Calculated properties

With rev-vdW-DF2, we obtain for CdHgBi2As2 [#6] (remark: doubtful: it includes the strain energy of another functional's geometry) an energy of mixing from HgBiAs and CdBiAs in the P3m1 structure of 3.567 meV/atom.